- O1-NiO2 [P-3m1], Bi substituting for Ni, 1 in 9: rVV10 calculated largest E<sub>g</sub> near the Fermi energy 0.525 eV, calculated energy separation between the highest filled and lowest empty states 0.000 eV